InMn in P4/mmm by r2SCAN+SOC → magnetic moment 1.88 μ_B/atom
CuMn₂O₄ in Fd3̄m, parallel spin configuration by DFT-LDA → magnetic moment 0.71 μ_B/atom
C₁₆H₂₈CuN₂O₂ in C2/c, -0.75% isotropic strain within the (100) plane by Hartree-Fock → magnetic moment 0.02 μ_B/atom
LaMn₂O₇Sr₂ in I4mm, FM by DFT (PBEsol) → magnetic moment 0.58 μ_B/atom
Mn₃Pd₅Pt₂ in P4/mmm by DFT (PBEsol) → magnetic moment 1.33 μ_B/atom
BiCrO₃ in Pm3̄m by DFT-LDA → magnetic moment 0.00 μ_B/atom [experiment: BiCrO3 (C2/c): saturation moment per atom 0.01 μB (in a saturating field, approximate weak net moment of antiferromagnet, below 120 K)]
CrHf₂Si₂ in C2/m by DFT (PBEsol) → magnetic moment 0.15 μ_B/atom
Cl₄MgMn in P2/m by M11 → magnetic moment 0.83 μ_B/atom